DFT results

When Cs6Sn2Bi3Sb3 (P1) is calculated with DFT (r2SCAN), the avg. distance from Bi to its 2 NNs is 2.984 Å. When a neutral V(Ni) center (14-fold site) in RuPt2Ni2Al5 (P4mm) (40-atom cell) is calculated with DFT-PBEsol, the mean density of states in a window of roughly ±0.4 eV centred on EF is 0.398 states/eV per atom. We ran DFT (r2SCAN) on MnAu2Ga (Fm-3m) and found that its mean density of states in a window of roughly ±0.2 eV centred on EF is 0.364 states/eV per atom, its Fermi-surface average of vF is 9.215 10⁵ m/s, its spin polarisation in the vicinity of the Fermi level is -24.15 %, its Voigt–Reuss–Hill shear modulus is 13.13 GPa, its Hill-averaged Young's modulus is 37.98 GPa and its elastic constant C11 is 119.3 GPa. We ran DFT (r2SCAN) on a neutral Ca(i) center in CaC6 (P6_3/mmc) (42-atom cell) (remark: doubtful: the cell, or its vacuum, may be too small for this result) and found that its maximum host-atom displacement is 1.922 Å. We ran DFT (r2SCAN) on As substituting for Co in MnCo2Sn (Fm-3m) (1 in 16) and found that its a is 6.037 Å, its average distance from the dopant site to its 8 nearest neighbors is 2.755 Å and its relative change in mean atomic volume is 4.430 %. We ran mBEEF on a (10-10)-oriented surface of Sc2S (P6_3/mmc) (14.8 Å film) and found that its theoretical energy band gap is 0.00 eV. We ran hybrid DFT (HSE06) on a neutral V(Ta) center (site 1 of 5) in Ta5C2N3 (Cm) (30-atom cell) and found that its mean density of states in a window of roughly ±0.4 eV centred on EF is 0.339 states/eV per atom. When Co substituting for Ir in IrRh (R-3m) (1 in 16) is calculated with DFT (r2SCAN), the a is 2.697 Å, the c-axis length is 13.21 Å, the average distance from the dopant site to its 12 nearest neighbors is 2.688 Å and the relative change in mean atomic volume is -0.587 %. We ran DFT-PBEsol on a (10-10)-oriented surface of VMoP2 (P-3m1) (10.9 Å film) and found that its work function φ is 4.83 eV. When a neutral C(i) center in MoRh7 (Fm-3m) (32-atom cell, Rh-rich) is calculated with DFT (r2SCAN), the defect formation enthalpy ΔHf is 1.02 eV. We ran BEEF-vdW on a neutral V(Ge) center (site 1 of 7) in SnGe13 (Imm2) (28-atom cell) and found that its mean density of states in a window of roughly ±0.4 eV centred on EF is 0.172 states/eV per atom. We ran PET-MAD-S 1.6 (machine-learned potential) on the (001) surface of Ca5Au2 (C2/c) (11.4 Å film) and found that its surface energy is 0.73 J m⁻². When MgAg3ZnGa (P2_1/m) is calculated with r²SCAN+SOC, the formation enthalpy is -0.05 eV atom⁻¹. When a slab model of the (001) surface of Sc3GeS2 (about 11 Å thick ({110} on the underlying cubic axes)) is calculated with HSE12s, the work function φ is 2.46 eV. When the (11-20) surface of LaRuCo2 (R3m) (4.1 Å film) is calculated with DFT-PBEsol, the work function φ is 3.93 eV. We ran DFT (r2SCAN) on K2AuAgO4 (Amm2) and found that its formation enthalpy is -0.84 eV atom⁻¹.